First-principles data

Q: What does DFT (PBEsol) give for Ba2Cu2Cd2S5 (C2/m) (+2% uniaxial strain along [001]) (remark: doubtful)?
A: The static dielectric constant is 16.7.

Q: What does DFT (PBEsol) give for Zn2AlBiO6 (R3) (remark: doubtful)?
A: The static dielectric constant is 16.9.

Q: What does r2SCAN meta-GGA give for Cd2BeZnS3Se (Pm)?
A: The static dielectric constant is 9.3.

Task: estimate the r2SCAN meta-GGA result for InGaSTe2 (Cc).
Answer: static dielectric constant 11.4

Task: estimate the DFT (PBEsol) result for K4OBrI (I4mm) (remark: doubtful).
Answer: static dielectric constant 9.6

Task: estimate the r2SCAN+D3(BJ) result for RaAs2O6 (P-31m).
Answer: static dielectric constant 10.0

Task: estimate the DFT (PBEsol) result for CsCuS (Cmcm) (+1.2% uniaxial strain along [010]).
Answer: static dielectric constant 8.2

Task: estimate the DFT (PBEsol) result for CsIO3 (R3m).
Answer: static dielectric constant 7.3

In experiments on AlNbO4 (C2/m), the static permittivity is 12 (ceramic, at microwave frequency).
Q: What does DFT (PBEsol) give for AlNbO4 (I41md)?
A: The static dielectric constant is 104.1.

Task: estimate the r2SCAN meta-GGA result for CaMg2Se3 (Immm).
Answer: static dielectric constant 19.9

Task: estimate the r2SCAN meta-GGA result for AgCuAl2Te4 (I-4) (+2% biaxial strain in the (100) plane).
Answer: static dielectric constant 10.1

Q: What does r2SCAN meta-GGA give for Be2Zn3SSe4 (R3m) (at 2 GPa)?
A: The static dielectric constant is 8.3.

Q: What does DFT (PBEsol) give for SrBaPCl (P3m1)?
A: The static dielectric constant is 10.1.

Task: estimate the DFT (PBEsol) result for Sc2InAl3N6 (P-3m1).
Answer: static dielectric constant 29.7

Q: What does r2SCAN meta-GGA give for Be2SnSiP4 (I-4) (+1% biaxial strain in the (001) plane)?
A: The static dielectric constant is 11.0.

Q: What does DFT (PBEsol) give for Na2LiO3 (Cm)?
A: The static dielectric constant is 5.6.

Q: What does DFT (PBEsol) give for CaHN (I4mm)?
A: The static dielectric constant is 15.3.

Task: estimate the r2SCAN meta-GGA result for enargite-type Cu3PS4.
Answer: static dielectric constant 9.9

Task: estimate the DFT (PBEsol) result for FrBe2BO3F2 (R32) (+2% biaxial strain in the (0001) plane, other dimensions held).
Answer: static dielectric constant 6.0

Q: What does DFT (PBEsol) give for Mg3HfZrTiN6 (C2)?
A: The static dielectric constant is 130.4.

Q: What does DFT (PBEsol) give for Al2Te2S (P1) (remark: doubtful)?
A: The static dielectric constant is 11.1.

Q: What does r2SCAN meta-GGA give for ZnAl2Se3Te (P1)?
A: The static dielectric constant is 8.7.

Q: What does r2SCAN meta-GGA give for Mg2Sb2O7 (C2/m)?
A: The static dielectric constant is 9.8.

Q: What does r2SCAN+D4 give for Na2MgCl4 (Cmmm)?
A: The static dielectric constant is 4.8.